Calculated properties

With r2SCAN+rVV10//rev-vdW-DF2, we obtain for the reaction H2* → 2 H* on Si-terminated CoSi2(111) (remark: the same calculation in rev-vdW-DF2 missed its lab check; the saddle is mainly another motion than the bond's breaking) an activation barrier relative to the adsorbed reactant of 0.40 eV and an E_a,app (from the gas-phase reactant) of 0.36 eV.